Simulation summary

With r2SCAN, we obtain for orthorhombic Cd2 Hg3 S3 Se2 (space group Imm2) a calculated widest band gap in the vicinity of the Fermi level of 0.214 eV and a calculated HOMO-LUMO gap of 0.214 eV.